r²SCAN + SOC run on β-Sr2GeN2 (remark: The undoped crystal's own electrons and holes change the coefficient by 10 μV/K or more up to 10²⁰ per cm³ at 300 K, up to 10²⁰ at 600 K and up to 10²⁰ at 900 K, and the second set's often at heavier doping and lower temperature too. Those values, of which some even have their sign reversed, hang on the overlap, and on giving electrons and holes the same relaxation time. r2SCAN can close a real gap. HSE06 gives these bands a gap of 0.01 eV) finished: intrinsic thermopower at 300 K = -10 uV/K, intrinsic thermopower at 600 K = -19 uV/K, intrinsic thermopower at 900 K = -20 uV/K